Computed values

Calculations on CaLiSb (Pnma) with LDA yield an atomic volume of 22.7 Å3/atom. Calculations on Ru2NbTa (P4/mmm) with PBEsol yield an atomic volume of 15.4 Å3/atom.